{"formula": "an O vacancy in amorphous InGaZnO4 of low density (4.75 g/cm³)", "case": "26 sampled sites that can trap electrons, Fermi level at the conduction band minimum", "xc": "HSE06 (relaxed in HSE06)", "remark": "a learned potential made the glass; not checked against measurements", "fraction of sites with thermodynamically stable charge state 0 [%]": 88, "fraction of sites with thermodynamically stable charge state +2 [%]": 12}
{"formula": "V_O defect in amorphous In-Ga-Zn oxide, In/Ga/Zn = 1/4/1", "case": "E_F = E_C, 32 sampled sites capable of trapping electrons", "xc": "HSE", "remark": "a learned potential made the glass; not checked against measurements", "fraction of sites with thermodynamically stable charge state 0 [%]": 62, "fraction of sites with thermodynamically stable charge state +2 [%]": 38}
{"formula": "V_O defect in amorphous In-Ga-Zn oxide, In/Ga/Zn = 1/3/2", "case": "E_F = E_C, 32 sampled sites capable of trapping electrons", "xc": "r²SCAN", "remark": "a learned potential made the glass; not checked against measurements", "fraction of sites with thermodynamically stable charge state 0 [%]": 53, "fraction of sites with thermodynamically stable charge state +2 [%]": 47}